DFT results

Within rev-vdW-DF2 with HSE06 band edges, interstitial Ni in WO3 (P21/c) (with the pure elements as reservoirs) (remark: a lower state may be missing; not checked against measurements) is found to have a formation energy with the Fermi level at midgap of -1.47 eV and a favoured charge state with the Fermi energy at the middle of the band gap of 3 e.

A substitutional Si impurity at the Ga site (Si$_{\mathrm{Ga}}$) in gallium aluminum arsenide (Ga$_7$AlAs$_8$) (F-43m, #216) (ordered-alloy cell, site 4a, As coordination number 4, mean distance to these As atoms 2.46 Å, with elemental reference states as the atomic chemical potentials) was studied in hybrid DFT (HSE06) (remark: not checked against measurements), where its formation energy with the Fermi level at midgap equals 0.95 eV, its favoured charge state with the Fermi energy at the middle of the band gap equals 1 e and its E$_f$(q = +1, E$_F$ = E$_{VBM}$) equals 0.21 eV.

A substitutional Co impurity at the Mg site (Co$_{\mathrm{Mg}}$) in magnesium zinc oxide (MgZnO$_2$) (Pmc2$_1$, #26) (ordered alloy, chemical potentials referenced to the elemental phases) was studied in hybrid DFT (HSE06) (remark: a hybrid suits this metal reservoir poorly; not checked against measurements), where its formation energy with the Fermi level at midgap equals 2.34 eV, its favoured charge state with the Fermi energy at the middle of the band gap equals 0.00 e, its E$_f$(q = +1, E$_F$ = E$_{VBM}$) equals 0.71 eV and its E$_f$(q = 0, E$_F$ = E$_{VBM}$) equals 2.34 eV.

The Si interstitial (Si$_{\mathrm{i}}$) in indium aluminum phosphide (InAlP$_2$) (P-4m2, #115) (Δμ$_i$ = 0 for all elements, relative to the elemental phases) was studied in rev-vdW-DF2 with HSE06 band edges (remark: a lower state may be missing; not checked against measurements), where its formation energy with the Fermi level at midgap equals 3.50 eV and its favoured charge state with the Fermi energy at the middle of the band gap equals 2 e.

P on Se's site in rhombohedral Bi2Se3 (R-3m) (on the 6c site with 3 Bi neighbours at a mean 2.85 Å, with the pure elements as reservoirs) was studied in hybrid DFT (HSE06) (remark: not checked against measurements), where its formation energy with the Fermi level at midgap equals 1.56 eV, its favoured charge state with the Fermi energy at the middle of the band gap equals -1 e and its E$_f$(q = -1, E$_F$ = E$_{VBM}$) equals 1.98 eV.

Within rev-vdW-DF2 with HSE06 band edges, a substitutional Mo impurity at the Mg site (Mo$_{\mathrm{Mg}}$) in magnesium zinc selenide (MgZn$_3$Se$_4$) (P-43m, #215) (ordered alloy, chemical potentials referenced to the elemental phases) (remark: not checked against measurements) is found to have a formation energy with the Fermi level at midgap of 4.40 eV and a favoured charge state with the Fermi energy at the middle of the band gap of 2 e.

A substitutional P impurity at the S site (P$_{\mathrm{S}}$) in Ge$_4$SeS$_3$ (P-1, #2) (chemically ordered alloy, 2i position bonded to 3 germanium atoms at 2.44 Å on average, referenced to the pure elemental phases) was studied in r²SCAN+rVV10 with HSE06 band edges (remark: not checked against measurements), where its formation energy with the Fermi level at midgap equals 0.89 eV and its favoured charge state with the Fermi energy at the middle of the band gap equals -1 e.

A substitutional Pt impurity at the Cd site (Pt$_{\mathrm{Cd}}$) in zinc-blende CdS (Δμ$_i$ = 0 for all elements, relative to the elemental phases) was studied in r²SCAN with HSE06 band edges (remark: not checked against measurements), where its formation energy with the Fermi level at midgap equals 2.94 eV and its favoured charge state with the Fermi energy at the middle of the band gap equals 0.00 e.

Within r²SCAN+rVV10 with HSE06 band edges, a substitutional Nb impurity at the Al site (Nb$_{\mathrm{Al}}$) in Al$_4$Sb$_3$As (P-43m, #215) (ordered alloy, chemical potentials referenced to the elemental phases) (remark: not checked against measurements) is found to have a formation energy with the Fermi level at midgap of 2.10 eV and a favoured charge state with the Fermi energy at the middle of the band gap of 0.00 e.

Within r²SCAN+rVV10 with HSE06 band edges, the C interstitial (C$_{\mathrm{i}}$) in magnesium cadmium telluride (Mg$_3$CdTe$_4$) (P-43m, #215) (ordered alloy, chemical potentials referenced to the elemental phases) (remark: a lower state may be missing; not checked against measurements) is found to have a formation energy with the Fermi level at midgap of 5.16 eV and a favoured charge state with the Fermi energy at the middle of the band gap of 0.00 e.

Within rev-vdW-DF2 with HSE06 band edges, a substitutional La impurity at the Ba site (La$_{\mathrm{Ba}}$) in rhombohedral BaTiO$_3$ (R3m, #160) (Δμ$_i$ = 0 for all elements, relative to the elemental phases) (remark: not checked against measurements) is found to have a formation energy with the Fermi level at midgap of -2.14 eV and a favoured charge state with the Fermi energy at the middle of the band gap of 1 e.

B on Cd's site in zinc-blende CdTe (F-43m) (with the pure elements as reservoirs) was studied in hybrid DFT (HSE06) (remark: not checked against measurements), where its formation energy with the Fermi level at midgap equals 2.93 eV, its favoured charge state with the Fermi energy at the middle of the band gap equals 1 e and its E$_f$(q = +1, E$_F$ = E$_{VBM}$) equals 2.15 eV.